[r²SCAN+rVV10] cubic FeTeSe [P2₁3, #198], neutral Se vacancy: net moment change per monovacancy (ΔM_vac) = 2 Bohr magnetons
[r²SCAN+rVV10] rhombohedral Ba₄O₃ [R3̄m, #166], neutral O vacancy: net moment change per monovacancy (ΔM_vac) = 0.00 Bohr magnetons
[r2SCAN] monoclinic La₂FeGaO₆ [P2₁/c, #14], neutral O vacancy: net moment change per monovacancy (ΔM_vac) = 0.87 Bohr magnetons
[r2SCAN] Nb3AlC2 [P63/mmc], neutral C vacancy: net moment change per monovacancy (ΔM_vac) = 0.00 Bohr magnetons